{"compound": "TiMoH₃", "space_group": "Cmme", "method": "r2SCAN meta-GGA", "remark": "the magnetic order is undecided", "max. atomic moment [μB]": 0.12, "magnetisation μ0M [T]": 0.06, "abs((N_↑ − N_↓)/(N_↑ + N_↓)) at EF [%]": 0.0, "energy advantage of parallel spin alignment over the best alternative arrangement [meV per magnetic atom]": 2}